compound, symmetry, functional, volume [Å³/atom]
SnSi2, #139, GFN1-xTB (tight binding), 16.7
Tl3NbSe4, #217, GGA-PBE, 32.5